Calculated properties

BLYP gives La4PSbAs2 (Cmmm) (remark: doubtful: it includes the strain energy of another functional's geometry) an energy of mixing from La4PAs3 and La4PSb3 in the Cmmm structure of 6.432 meV/atom.